Calculated properties

RPBE gives RhAl (CsCl prototype), Σ5 (310)[001] symmetric tilt GB, Cl on Rh site (one impurity atom per 0.84 nm²) (remark: not checked against measurements) a minimum segregation energy over all sites, relative to a substitutional site in bulk RhAl (negative if bound) of -1.97 eV. HSE06 predicts that a complex of a Sc dopant on a Mg site and a Sc dopant on a Mg site (Sc_Mg–Sc_Mg) in magnesia (charge +1, spin 1/2, about D2h symmetry, nucleus: Sc with 6 O at 2.11 to 2.17 Å, part of the defect and with the most spin, mean of 2 alike) has a spin density integrated over the atom's Voronoi cell of 0.394 electrons, a s-orbital spin population in the atom's PAW sphere of 0.005 electrons, an atomic p spin population ρ_p (PAW sphere) of 0.008 electrons and a d-orbital spin population in the atom's PAW sphere of 0.387 electrons. LAK ΔSCF on r2SCAN geometries gives a Zn atom (with a share of the trapped electrons; neighbours O at 2.02, 2.02 and 2.07 Å; nearest metal Ga at 2.44 Å; 1.59 Å from the defect) at an O vacancy (charge 0; the missing O was bonded to 1 Ga and 3 Zn; nearest metals Ga at 1.5 Å, Zn at 1.6 Å, Zn at 2.7 Å, Zn at 2.8 Å and Zn at 3.1 Å) in amorphous GaZnO_x (Ga/Zn = 1/5) (remark: not checked against measurements; a learned potential made the glass) a XPS chemical shift ΔE_b of the Zn 2p level relative to its mean in the defect-free film of -0.44 eV. HSE06 predicts that a complex of a Nb dopant on a Hf site and a Sn dopant on a Hf site (Nb_Hf–Sn_Hf) in monoclinic hafnia (charge -2, spin 1/2, about C1 symmetry, nucleus: O with 1 Nb at 2.04 Å and 2 Hf at 2.07 to 2.13 Å, 2.04 Å from the atom with the most spin) has an isotropic ¹⁷O hyperfine constant A_iso of 3.33 MHz, an axial component of the ¹⁷O hyperfine tensor, (A∥ − A_iso)/2 of -4.05 MHz, a quadrupolar coupling constant χ of oxygen-17 of 1.81 MHz, an asymmetry parameter of the electric-field-gradient (EFG) tensor of 0.87, a spin density integrated over the atom's Voronoi cell of 0.036 electrons and an atomic p spin population ρ_p (PAW sphere) of 0.007 electrons. transition-state theory with Eckart tunneling on r2SCAN-D4//ωB97X-D3(BJ) predicts that the gas-phase silylation IrCl(CO)3 + SiH2Cl2 → Ir(SiHCl2)(CO)3 + HCl (remark: not checked against measurements) has a common logarithm of the high-pressure limiting rate coefficient in cm³ molecule⁻¹ s⁻¹ at 100 °C of -19.5, a common logarithm of the high-pressure limiting rate coefficient in cm³ molecule⁻¹ s⁻¹ at 200 °C of -18.5, a common logarithm of the high-pressure limiting rate coefficient in cm³ molecule⁻¹ s⁻¹ at 300 °C of -17.8 and a common logarithm of the high-pressure limiting rate coefficient in cm³ molecule⁻¹ s⁻¹ at 400 °C of -17.4. ωB97M-V with measured sublimation enthalpies predicts that the overall reaction W(CO)6(g) + 6 HCOOH(g) → W(s) + 6 CO2(g) + 6 CO(g) + 6 H2(g) (remark: this method missed its lab check) has a 298 K reaction enthalpy of 1.80 eV. r²SCAN gives a Zn atom (bonded to 4 O; 3.92 Å from the defect) at interstitial H (charge -1; as a hydroxyl; nearest metals Ga at 2.5 Å, In at 2.6 Å, Zn at 2.6 Å, Zn at 3.0 Å and In at 3.1 Å) in non-crystalline In–Ga–Zn oxide with [In]:[Ga]:[Zn] = 3:2:1 (remark: such values missed their lab check; a learned potential made the glass; it may ionize in a larger cell; metals trap two of the electrons, and in HSE06 such forms are almost never as stable as charge +1; includes a lasting rearrangement of the glass) a ⁶⁷Zn NQCC (C_Q) of -21.7 MHz and an EFG tensor asymmetry of 0.37. r2SCAN+rVV10 predicts that MoO2Cl2 on GaN(10-10) with OH on all top Ga sites and H on all top N sites, one per site (associative (non-dissociative) adsorption at 1.01 nm⁻²) has a Bader charge on the adsorbate (net, positive for electron loss) of -0.11 e and an adsorption-induced vacuum level shift of 1.10 eV. r²SCAN predicts that a single additional Ni atom in niobium diboride (P6/mmm) (having replaced one B by kick-out, that B pushed off its site) has a Ni magnetic moment of 0 Bohr magnetons, a relaxation volume of 16.4 Å3 and a closest Ni-B contact of 1.93 Å. r2SCAN+rVV10 gives an O vacancy near the interface of a-SiO2 on ML MoS2 (2.5 Å into the amorphous SiO2 from interface 1, total charge 0, reaction: Si-Si + NH3 → Si-NH2 + H-Si) (remark: one path at one site in one model; only H's modes are counted, with one too many at the saddle; not checked against measurements) a zero-point energy correction to the forward activation energy, with hydrogen of -0.002 eV, a zero-point energy of the transition state minus that of the reactant state, with deuterium of -0.001 eV, a change in reverse barrier height due to zero-point energy, H case of 0.099 eV, a ZPVE correction to the reverse reaction barrier with D of 0.070 eV, a reaction ZPE change, products minus reactants, with ¹H of -0.101 eV and a ZPE correction to the reaction energy (D) of -0.072 eV. r²SCAN predicts that an O atom (bonded to 2 In and 1 Ga; 3.98 Å from the defect) at an O vacancy holding one H (charge +1; as H on metal; the missing O was bonded to 2 In and 2 Ga; nearest metals Ga at 1.8 Å, Ga at 2.6 Å, In at 2.7 Å, Ga at 3.5 Å and Ga at 3.5 Å) in amorphous In-Ga oxide (In:Ga = 2:1) (remark: not checked against measurements; a learned potential made the glass; includes a lasting rearrangement of the glass; without the cell's charged background, about 0.2 eV higher per unit of positive charge; with the core hole its sign may differ) has an initial-state O 1s core-level binding energy shift relative to the O average in the defect-free film of -0.45 eV and an O 1s binding energy shift in the initial-state approximation, relative to the same atom without the defect of 0.26 eV. HSE06 predicts that a complex of an Al dopant on a Zr site and a Sc dopant on a Zr site (Al_Zr–Sc_Zr) in baddeleyite (zirconium dioxide) (charge -1, spin 1/2, about C1 symmetry, nucleus: O with 1 Al at 1.86 Å and 2 Zr at 2.04 to 2.16 Å, 2.66 Å from the atom with the most spin) (remark: this charge is never the stable one) has an atomic p spin population ρ_p (PAW sphere) of 0.026 electrons. r2SCAN+rVV10 gives (Sr, Ta) co-doped monoclinic ZrO2 (P21/c) with 6.25% Sr and 12.5% Ta on the cation sites (zero stress, one Zr26Ta4Sr2O64 special quasirandom structure (SQS)) an effective coordination number (ECN) of Ta of 6.3, a d_mean(Ta), bond length of 2.035 Å, an effective coordination number (ECN) of Zr of 6.6, a d_mean(Zr), bond length of 2.142 Å, an effective coordination number (ECN) of Sr of 6.8 and a d_mean(Sr), bond length of 2.384 Å. HSE06 gives a Bi dopant on a Ga site (Bi_Ga) in gallium(III) arsenide (net magnetization 1 μB (q = +1), 0 μB (q = 0)) (remark: such values missed their lab check) an E(q = +1, R_eq of q = 0) − E(q = +1, R_eq of q = +1) of 0.10 eV, a dimensionless Huang–Rhys coupling constant S for the defect relaxing in charge state +1 from its charge 0 geometry of 5.1, an accepting-mode phonon energy ħΩ for charge state +1, along the +1/0 configuration coordinate of 19 meV, an E(q = 0, R_eq of q = +1) − E(q = 0, R_eq of q = 0) of 0.11 eV, a dimensionless Huang–Rhys coupling constant S for the defect relaxing in charge state 0 from its charge +1 geometry of 5.1 and an accepting-mode phonon energy ħΩ for charge state 0, along the +1/0 configuration coordinate of 19 meV. r²SCAN gives a Ga atom (with a share of the trapped electrons; neighbours O at 1.84, 1.90 and 1.94 Å; nearest metal Ga at 2.42 Å; 1.64 Å from the defect) at an O vacancy (charge 0; the missing O was bonded to 3 Ga; nearest metals Ga at 1.5 Å, Ga at 1.6 Å, Ga at 2.3 Å, In at 3.5 Å and Ga at 3.7 Å) in amorphous InGaO_x (In/Ga = 1/5) (remark: such values missed their lab check; a learned potential made the glass) a ⁷¹Ga quadrupole coupling C_Q (eQV_zz/h) of -20.3 MHz and an EFG tensor asymmetry of 0.68. HISS predicts that a complex of O in an interstitial position and O in an interstitial position (O_i–O_i) in β-silicon nitride (M_tot = 0 μ_B at q = 0, M_tot = 1 μ_B at q = -1, metastable state at q = 0) (remark: such values missed their lab check) has an E_em for electron capture at q = 0 (vertical, if radiative) of 3.30 eV, an optical ionization energy (vertical) for electron detrapping from charge -1 of 5.90 eV, an E_em for hole capture at q = -1 (vertical, if radiative) of 0.72 eV and a vertical photoionization energy for hole emission from charge state 0 of 3.32 eV. HSE06-D3(BJ)//r2SCAN+rVV10 gives the reaction Zr(OCH3)3* + F* + Si(CH3)3(OCH3)(g) → Zr(OCH3)4* + SiF(CH3)3(g) at a top Zr atom (originally bonded to 6 F) on ZrF4 in amorphous form (surface area of 1.39 nm² per cell) (remark: not checked against measurements; a state may be metastable; one site of one small amorphous model) a reaction energy for uptake of the ligand of 0.22 eV. PBEsol on rescaled r2SCAN geometries gives a pair of substitutional chlorine (replacing molybdenum) and interstitial nitrogen atoms in molybdenum (Im-3m) (pair at 2.41 Å in a cell of 108 lattice sites, no bridging host atoms, 5 Mo in the first shell of N) (remark: not checked against measurements; the interaction reaches far, so further shells and periodic images may matter) a pair binding energy (positive when binding is favorable) of 1.208 eV. r²SCAN gives a Zn atom (bonded to 4 O; 3.28 Å from the defect) at an O vacancy holding one H (charge +1; as H on metal; the missing O was bonded to 3 Ga; nearest metals Ga at 1.6 Å, Ga at 2.0 Å, Ga at 3.0 Å, Ga at 3.1 Å and Zn at 3.3 Å) in amorphous GaZnO_x (Ga/Zn = 5/1) (remark: not checked against measurements; a learned potential made the glass; includes a lasting rearrangement of the glass; without the cell's charged background, about 0.2 eV higher per unit of positive charge; with the core hole its sign may differ) an initial-state Zn 1s core-level binding energy shift relative to the Zn average in the defect-free film of 0.55 eV and a Zn 1s binding energy shift in the initial-state approximation, relative to the same atom without the defect of 0.65 eV. HSE06 at r2SCAN's lattice predicts that a native O interstitial (O_i) in cubic yttria (Ia-3) (C1 geometry, q = 0) has an O–O bond length at the defect of 1.445 Å. r2SCAN with HSE06 band edges gives an Ir dopant on an In site (Ir_In) in ordered In0.25Al0.75As (P-43m) (ordered alloy, elemental reference states for all atomic chemical potentials) (remark: not checked against measurements) a formation energy ΔE_f with the Fermi level at the center of the bandgap of 2.60 eV and a stable charge state q at midgap E_F of 0.00 e. HSE06-D3(BJ) on r2SCAN+rVV10 geometries predicts that single Ar atom on free-standing 1H-MoSe2 (monolayer), O_Se substitutional defect on the upper face (remark: r2SCAN+rVV10 missed its lab check on the few such cases measured) has a physisorption adsorption energy at the upper-surface minimum, negative if favorable of -0.197 eV and an adsorption energy (in its physisorption well on the way out below, negative if bound) of -0.127 eV. rev-vdW-DF2//r2SCAN+rVV10 gives the reaction 1/2 I2(g) → I(surface) on clean InP(110) surface after uptake of 1.4 I atoms/nm² (surface area of 1.47 nm² per cell) (remark: r2SCAN+rVV10 missed its lab check on metals) a coverage-averaged reaction energy, 0 → this coverage of -1.09 eV. HSE06 ΔSCF on r2SCAN+rVV10 geometries gives an N atom (in C4H13N2OTi; bonded to 2 C and Ti, and to Ta of the surface) of the adsorbed product of the step O-Ti(NMe2)3* + H2O → O-Ti(NMe2)2(OH)* + HNMe2 (earlier: Ti(NMe2)4 binds at O-H and loses NMe2 as HNMe2) on amorphous Ta2O5 with 4.7 OH per nm² (coverage 0.79 per nm²) (remark: not checked against measurements; one small patch, and a learned potential made the glass; the surface is metastable, as it has a lower form; the product may have lower forms) a N 1s BE shift (ref. N bonded to 2 C and Ti in TDMAT gas) of -0.17 eV. RPBE//r2SCAN+rVV10 predicts that the etch step (*Ge)3GeH + MeOH(g) → (*Ge)3Ge(OCH3) + H2(g) (MeOH replacing H) on slab of Ge(111) whose top-layer atoms are each capped with one H (simulation cell of 1.25 nm²) (remark: not checked against measurements) has an adsorption energy of the pre-reaction complex (negative if exothermic) of 0.16 eV, an E_rxn (non-interacting products minus non-interacting reactants) of 0.18 eV, an energy of the adsorbed products relative to the separated reactants of 0.19 eV and a desorption energy of the gas-phase product of -0.01 eV. r2SCAN-D4/SMD//B3LYP-D4 predicts that silicon nitride Si-N scission by HF2⁻ with NH4⁺ (aqueous, cluster model Si(NH2)2(OH)-NH2) (3 extra explicit H2O, [preassociated etchant] = 1 M, associative mechanism) (remark: this method missed its lab check; ωB97M-V's Si-N barriers are far below those from measured etch rates) has a Gibbs free energy barrier at 25 °C (largest rise from the reactants or any preceding minimum, including off-path minima) of 25.5 kJ mol⁻¹ and a log10(k_Eyring/s⁻¹) per bond at 25 °C with 1 mol/L pre-associated etchant of 8.3. r²SCAN gives an O atom (bonded to 2 In and 1 Ga; 3.04 Å from the defect) at an O vacancy (charge 0; the missing O was bonded to 3 In and 1 Ga; nearest metals In at 1.6 Å, In at 2.0 Å, Ga at 2.4 Å, In at 2.4 Å and In at 3.7 Å) in amorphous InGaO_x (In/Ga = 1/1) (remark: such values missed their lab check; a learned potential made the glass) a C_Q(¹⁷O) of 5.19 MHz and an EFG tensor asymmetry of 0.51. HSE06 on r2SCAN geometries gives an O atom (bonded to 3 In; 3.25 Å from the defect) at an O vacancy with one H 4.2 Å away (charge -1; as H on metal; the missing O was bonded to 1 In and 2 Ga; the metals nearest to the vacant site are Zn at 1.7 Å, In at 1.8 Å, In at 2.3 Å, In at 2.4 Å and Ga at 3.5 Å) in non-crystalline In–Ga–Zn oxide with [In]:[Ga]:[Zn] = 4:1:1 (remark: such values missed their lab check; a learned potential made the glass; metals trap two of the electrons, and in HSE06 such forms are almost never as stable as charge +1) a C_Q(¹⁷O) of 5.49 MHz. r2SCAN+rVV10 gives the removal of one surface atom as CF4(g) on (11-20) face of 4H-SiC, initially bare, after uptake of 7.5 F per square nanometre (surface area of 1.07 nm² per cell) (remark: not checked against measurements; an upper bound) a lowest removal energy found among the sites, with any ligands supplied by the surface of 9.84 eV. HSE06 predicts that a Si3≡Si• dangling bond near the HfSiO4/Si(001) interface (0.5 Å into the Si from interface 2, the lower (001) face of Si against HfSiO4, total charge 0, reaction: Si• + HCl → Si-Cl + H) (remark: one path at one site in one model; a route with other bond changes is lower; the released atom ends up bonded, not free; not checked against measurements) has a TS energy referenced to the separated reactants, neutral dangling bond and gas-phase HCl of 1.05 eV. r²SCAN gives a free-standing (110) nanofilm (thickness 1.82 nm) of titanium disilicide (Cmcm) (32 atomic planes, both surfaces truncated at the Si plane 0.40 Å above the next Si plane) a DOS at E_F of 0.311 states/(eV atom). HSE06 ΔSCF on r2SCAN+rVV10 geometries gives a C atom (in C8H19HfN2O2; bonded to 2 O and C) of the adsorbed product of the step O-Hf(NEtMe)3* + AcOH → O-Hf(NEtMe)2(OAc)* + HNEtMe (earlier: Hf(NEtMe)4 binds at O-H and loses NEtMe as HNEtMe) on α-cristobalite SiO2(101) with 4.9 single silanols per nm² (coverage 0.61 per nm²) (remark: not checked against measurements; the product may have lower forms; less sure, as electrons probably drifted into a level that the hole pulls down) a C 1s XPS chemical shift referenced to the C atom bonded to C and 2 O in the free AcOH molecule of -1.05 eV.